Calculated properties

* aluminum (Al) in Fm-3m, argon atoms randomly occupying aluminum lattice sites, 2.9 for every 100 atomic sites of the perfect crystal: PBEsol (remark: many defects may have changed form on relaxing) d_min(Ar–Ar) 2.68 Å, d_min(Ar–Al) 2.80 Å, d_min(Al–Al) 2.57 Å
* exit-channel complex of the gas-phase SnHCl + AlH3 → SnH2 + AlH2Cl ligand exchange, S = 0: r²SCAN-D4//ωB97X-D3(BJ) (remark: not checked against measurements) 298 K enthalpy referenced to the isolated reactants -186.5 kJ mol⁻¹
* m-zirconia, yttrium–hydrogen complex (Y_Zr–H_i), charge -1, spin 1/2, about C1 symmetry, nucleus: Zr with 7 O at 2.03 to 2.29 Å, 3.32 Å from the atom with the most spin: r²SCAN on HSE06 geometries (remark: hardly checked against measurements for such a metal; this charge is never the stable one; the orbital term is left out, and may be large; the isotropic part lacks core polarization; in a test radical the isotropic part was over 25% off the all-electron value) ⁹¹Zr dipolar hyperfine term T (A∥ = a_iso + 2T) -1.34 MHz
* bare Si(111), with adatoms and rest atoms (2×2), surface Si atom (bonded to 4 Si; 1.9 Å below the adsorbate-free surface's top heavy atom; one of 2 alike) beside reacted InMe3 (split into CH3In (on Si) and 2 × CH3 (on Si)), areal coverage of 0.65 per square nanometer: r²SCAN on r²SCAN+rVV10 geometries (remark: the real surface's full reconstruction is left out; other products may be lower) ground-state q_Bader(Si) 0.00 e, final-state Bader charge of Si, including the core-hole charge -1.42 e
* gaseous Ti(NEt2), name: (diethylamido)titanium: binary-encounter-Bethe (BEB) theory on G0W0 levels//ωB97X-D3(BJ) (remark: not checked against measurements; a ground state's spin is unsure) ⟨σ_ion v⟩ for Maxwellian electrons at kT_e = 2 eV 2.5e-15 m³/s, ⟨σ_ion v⟩ for Maxwellian electrons at kT_e = 3 eV 1.1e-14 m³/s, ⟨σ_ion v⟩ for Maxwellian electrons at kT_e = 5 eV 4.5e-14 m³/s, ⟨σ_ion v⟩ for Maxwellian electrons at kT_e = 10 eV 1.7e-13 m³/s
* Rh in Fm-3m, step along [1-10] on the (110) surface, unreconstructed, one layer high, from the vicinal (3 3 -1) surface with terraces 5.7 Å wide: LDA on rescaled PBEsol geometries (remark: such dipoles came out smaller than the few measured ones) step-induced dipole moment μ per edge repeat (μ > 0 lowers the work function) -0.062 D
* perovskite SrHfO3 supercell of 8 formula units with 1 Hf replaced by Zn and 1 O removed, lowest-energy configuration found, zero stress, space group P1, pseudocubic axes a ≤ b ≤ c, single-domain response at 0 K and constant strain: r²SCAN+rVV10 with PBEsol's Born charges and ε∞ (remark: this method missed its lab check) Tr(ε_static)/3 25.0, static k-value in the a direction 26.3, static κ along the b axis 24.7, static permittivity parallel to the c axis 24.0
* initially clean AlN(10-10) with 9.7 adsorbed HCl molecules per nm², removal of one surface atom as NH3(g), 0.93 nm² surface cell: rev-vdW-DF2//r²SCAN+rVV10 (remark: not checked against measurements; a rebuilt layer, which a real surface needn't reach; an upper bound) removal energy at the easiest site found, with any ligands taken from the surface 4.40 eV
* bare Ru(0001), band of the C-H stretch of CH bonded to two C and Ru (the higher in wavenumber of 2 such; 5 modes per cell) at the reacting site after the step RuCp2 → Ru(C5H5)* + C5H5*, 1.0 nm² cell: r²SCAN+rVV10 (remark: the product may have lower forms) mean length of the bonds involved in the stretch 1.080 Å, interatomic force constant along the bond axis, from the Cartesian Hessian 34.0 eV/Å²
* VN in P-6m2, interstitial Pd: PBEsol on r²SCAN geometries (remark: not checked against measurements; it pushes an atom of V off its site) dissolution energy of Pd, referenced to bulk Pd 13.20 eV
* amorphous oxide of Ga and Zn in the atomic ratio 1:2, O atom (bonded to 2 Ga and 1 Zn at 1.85 to 1.99 Å), pristine, quenched model 7: r²SCAN with semicore states (remark: such values missed their lab check; a learned potential made the glass) C_Q(¹⁷O) 5.70 MHz
* amorphous oxide of In and Zn in the atomic ratio 1:3, O atom (bonded to 1 In and 3 Zn; 3.53 Å from the defect) at an O vacancy (charge +2; the missing O was bonded to 1 In and 3 Zn; nearest metals Zn at 2.3 Å, Zn at 2.3 Å, Zn at 2.5 Å, In at 2.5 Å and Zn at 3.1 Å): r2SCAN (remark: such values missed their lab check; a learned potential made the glass; includes a lasting rearrangement of the glass) C_Q(¹⁷O) -2.99 MHz, quadrupole asymmetry parameter η 0.77
* the transition state for diffusion of Cl into the Si-terminated tetragonal WSi2(112) surface, 1.2 Cl atoms/nm², between its most stable site on the surface and that 2.15 to 4.3 Å deep: rev-vdW-DF2 (remark: rough, as the saddle is mainly a motion of other atoms; the saddle leads to a state with a displaced host atom) frequency ν of the softer of the two Cl vibrations perpendicular to the diffusion path, host held fixed 249 cm-1, Cl local vibrational mode (LVM) frequency, higher of two normal to the migration path, host frozen 286 cm-1
* amorphous HfO2 bearing 6.7 fluorine atoms per square nanometer, B atom (bonded to 3 F, and to O of the surface) of intact adsorbed BF3, areal coverage of 0.84 per square nanometer: r²SCAN ΔSCF on r²SCAN+rVV10 geometries (remark: its lab check passed, but had no case like this; one small patch, and a learned potential made the glass; the surface is metastable, as it has a lower form) B 1s binding energy (referenced to the vacuum level of the adsorbate-free surface, calibrated to one measured line) 199.83 eV
* a-InGaZnO4 (cooling rate 270 K/ps), H atom (neighbours Ga at 1.62 Å (which has 3 O), Zn at 2.09 Å (3 O), In at 2.30 Å (5 O); nearest O at 2.63 and 2.71 Å) at an O vacancy holding one H (charge 0; as H on metal; the missing O was bonded to 2 In, 1 Ga and 1 Zn; nearest metals Ga at 1.8 Å, Zn at 2.0 Å, In at 2.3 Å, In at 3.6 Å and In at 3.7 Å): HSE06 on r²SCAN geometries (remark: a learned potential made the glass; this form is never the stable one in HSE06) local s spin magnetization inside the PAW sphere 0.001 electrons
* AlH2Cl + BH3 → AlH3 + BH2Cl (gas-phase ligand exchange): CCSD(T)//ωB97X-D3(BJ) (remark: not checked against measurements) ΔH of reaction at 298 K 66.4 kJ mol⁻¹
* amorphous mixed oxide of indium, gallium and zinc in the atomic proportions 10:1:1, 105 O atoms, pristine, quenched model 5: r²SCAN with semicore states (remark: such values missed their lab check; a learned potential made the glass) mean absolute ¹⁷O quadrupolar coupling constant C_Q over all sites 3.31 MHz, average absolute ¹⁷O NQCC (C_Q) across the 40 sites bonded to 3 metal cations 4.48 MHz, average absolute ¹⁷O NQCC (C_Q) across the 64 sites bonded to 4 metal cations 2.59 MHz
* single O atom inserted into amorphous Ni55W45, in one cell, at the highest saddle of the easiest endless path, with nearby atoms W 1.99, W 2.00, W 2.03, Ni 2.28, W 2.39 Å away: r2SCAN (remark: a learned potential made the glass) q_Bader(O) -1.21 e, O partial volume (approx.) 7.7 Å3, max. host atom displacement (Ni moves most) 0.87 Å
* zinc blende gallium arsenide in F-43m, chromium-on-gallium substitution (Cr_Ga), charge -1, spin 2, about Cs symmetry, nucleus: Ga with 4 As at 2.41 to 2.46 Å, 4.07 Å from the atom with the most spin, mean of 2 alike: r²SCAN on HSE06 geometries (remark: the isotropic part lacks core polarization; in a test radical the isotropic part was over 25% off the all-electron value) isotropic hf interaction constant a of ⁶⁹Ga 32.3 MHz, b(⁶⁹Ga) (axial hf term, A∥ = a + 2b) 0.81 MHz
* monoclinic gallium oxide, iridium-on-gallium substitution (Ir_Ga), charge state +1, total spin 1/2, Ga site with CN = 6 (avg. Ga–O 2.00 Å), point group ≈ Cs: HSE06 N↑ − N↓ summed over all Ga atoms 0.01 electrons, N↑ − N↓ summed over all Ir atoms 0.71 electrons, N↑ − N↓ summed over all O atoms 0.28 electrons
* SiO2(101) (α-cristobalite, 4.9 single silanols/nm²), reaction O-Ta(NMe2)2(OH)2* + H2O → O-Ta(NMe2)(OH)3* + HNMe2 (co-reactant's ligand exchange; following O-H* + Ta(NMe2)5 → O-Ta(NMe2)4* + HNMe2 and then O-Ta(NMe2)4* + H2O → O-Ta(NMe2)3(OH)* + HNMe2 and then O-Ta(NMe2)3(OH)* + H2O → O-Ta(NMe2)2(OH)2* + HNMe2; the grafted Ta is bonded to one O and one OH of the surface), 1.63 nm² supercell: r²SCAN+rVV10 TS bond length of the new Ta-O bond 2.20 Å, TS bond length of the new H-O bond 1.66 Å, TS bond length of the new H-N bond 1.54 Å, interatomic O-H distance at the TS for the shorter of two bonds that break 1.00 Å, interatomic O-H distance at the TS for the longer of two bonds that break 1.08 Å, TS bond length of the scissile Ta-N bond 2.11 Å
* single S atom inserted into amorphous TiSi, mean across simulation boxes, uncorrected for zero-point motion: RPBE on rescaled r²SCAN geometries (remark: not checked against measurements; one hop may have a higher saddle; an unconverged hop may be higher; for H in metallic glasses such barriers are mostly above the measured ones; a learned potential made the glass) Ea per atom for permeation from triplet S2(g) 0.75 eV
* NH2/NH-terminated β-Si3N4(0001) (6.0 NH2/nm², 6.0 NH/nm²), etch step (*N)2(*NH)Si(CH3) + H2O(g) → (*N)2(*NH)Si(OH) + CH4(g) (H2O replacing CH3), 1.50 nm² surface cell: HSE06-D3(BJ)//r²SCAN+rVV10 with a ωB97M-V cluster correction (remark: not checked against measurements) reactant adsorption energy (negative if bound) -0.49 eV, ΔE (separated reactants → separated products) -1.54 eV, adsorbed product complex energy with respect to the isolated reactants -1.69 eV, energy required to desorb the volatile reaction product 0.15 eV
* amorphous oxide of In and Ga in the atomic ratio 1:5, O atom (bonded to 1 In and 3 Ga; to 1 In and 2 Ga without the defect; 2.57 Å from the defect) at interstitial H (charge -1; as H on metal; nearest metals Ga at 1.5 Å, Ga at 2.3 Å, Ga at 2.9 Å, Ga at 3.3 Å and In at 3.4 Å): r2SCAN (remark: not checked against measurements; a learned potential made the glass; usually not the lowest form at this charge; without the cell's charged background, about 0.2 eV higher per unit of positive charge; with the core hole its sign may differ) initial-state O 1s binding energy relative to the average for oxygen in the defect-free film 0.08 eV, initial-state O 1s core-level binding energy shift relative to the same atom in the defect-free structure -0.18 eV
* monolayer WSe2, etch step O3(g) → O (on 1 Se) + O2 (near the surface, with no covalent bond to it) (O3 breaking its O-O bond), 1.51 nm² cell: r²SCAN+rVV10 ZPE correction to Ea (from the adsorbed state) -0.05 eV, change in zero-point energy from the separated reactants to the transition state -0.01 eV, zero-point energy correction to the pre-reaction adsorption energy 0.04 eV
* CaF2 in Fm-3m, V migration by the interstitial mechanism, path: the lowest for long-range travel, charge +2: r2SCAN (remark: depends on the cell's size; the supercell may bias an open shell's anisotropy; not checked against measurements) migration barrier at a hydrostatic volumetric strain of -1.5% 2.662 eV, migration barrier at a hydrostatic volumetric strain of +1.5% 2.446 eV, activation energy for migration in the most favorable orientation, (001) biaxial strain of -2% 2.671 eV, activation energy for migration in the most favorable orientation, (001) biaxial strain of +2% 2.264 eV, diffusion barrier for the most favourable orientation under uniaxial [110] loading, strain -1% 2.528 eV, diffusion barrier for the most favourable orientation under uniaxial [110] loading, strain +1% 2.471 eV
* corundum (alumina), gallium–gallium complex (Ga_Al–Ga_Al), charge +1, spin 1/2, about C1 symmetry, nucleus: Al with 6 O at 1.84 to 1.96 Å, 1.91 Å from the atom with the most spin: HSE06 (remark: the isotropic part lacks core polarization) isotropic hyperfine parameter a for ²⁷Al -15.1 MHz, b(²⁷Al) = (A∥ − A_iso)/2 0.93 MHz
* reaction MoCp(CO)2(NO)* → Mo(CO)2(NO)* + (Cp)* on Mo(110) precovered with 6.8 O per nm², surface cell area 1.75 nm²: rev-vdW-DF2 (remark: this method missed its lab check on clean surfaces' barriers; an adsorbed state may be short-lived; DFT didn't follow the whole path; the saddle is mainly another motion than the bond's breaking) reaction barrier measured from the adsorbed reactant 3.46 eV
* aqueous oxidation of the Si-H bond of SiH2(SiH3)-H (a cluster model of silicon) by H2O2 with NH3, 3 additional explicit water molecules, 1 M preassociated etchant, stepwise oxidation: DLPNO-CCSD(T)/CBS//B3LYP-D4 plus ωB97M-V/SMD solvation (remark: this method missed its lab check) Gibbs energy change ΔG for forming the prereaction complex from the separated reactants at 25 °C 30.1 kJ mol⁻¹, Gibbs free energy of the first transition state (Si-O bond formation) relative to the separated reactants at 25 °C 70.3 kJ mol⁻¹, G_rel of the intermediate (adduct, 25 °C, separated reactants as reference) 64.5 kJ mol⁻¹, Gibbs free energy change from the free reactants to the second transition state (H–O bond forms as the Si–H and O–O bonds break) at 25 °C 104.8 kJ mol⁻¹, Gibbs energy ΔG of the post-reactive complex relative to the reactants at infinite separation (25 °C) -398.0 kJ mol⁻¹
* HF attack with H3O⁺ on the Ge-Ge bond of GeH2(OH)-GeH3 in aqueous solution (germanium cluster model), direct mechanism with no adduct intermediate, 3 additional explicit waters, preformed etchant complex at 1 mol/L: ωB97M-V/SMD//B3LYP-D4 (remark: this method missed its lab check) ΔEel(separated reactants → reactant complex) -48.2 kJ mol⁻¹, electronic energy of the transition state relative to the separated reactants (Ge-F forms, Ge-Ge breaks and 3 H transfers) 93.0 kJ/mol, electronic energy of the post-reaction complex with respect to the separated reactants -57.6 kJ mol⁻¹
* gas-phase reaction Ru(C2H5)Cp(CO)2 + Si(CH3)(OSiH3)3 → Ru(C2H5)(CH3)(CO)2 + Si(OSiH3)3(cyclo[CHCHCHCHCH]), second reactant: a molecular model of a methyl; surface modeled: a low-k organosilicate: ωB97X-D3(BJ) R_Ru–C (reacting bond in reactant 1) 2.25 Å, Mayer bond order in reactant 1 of the Ru–C bond involved in the reaction 1.82, Hirshfeld partial charge on the Ru atom of the first reactant 0.33 e, r(Si-C) for the reacting bond of reactant 2 1.84 Å, Si–C Mayer bond order in the second reactant (reacting bond) 1.22, net atomic charge of the reacting Si in reactant 2 by Hirshfeld partitioning 0.57 e
* silicon carbide (SiC) in F-43m, Na interstitial at the perfect screw dislocation, Burgers vector 1/2⟨110⟩, line along ⟨110⟩, core structure: glide set, reconstructed with a double period, one defect per 12.3 Å of line: HSE06 on r²SCAN geometries (remark: the same calculation in r2SCAN missed its lab check in Si) segregation energy to the dislocation for charge state +1, sign chosen so that positive means attraction 3.22 eV